Calculated properties

Ti4IrCu, (110)-oriented film, ~8 Å thick by HSE -> electron work function 4.1 eV
Ag2SiTe3 [Imm2, orthorhombic], (010)-oriented surface, film thickness 19.4 Å by GGA-PBEsol -> electron work function 4.7 eV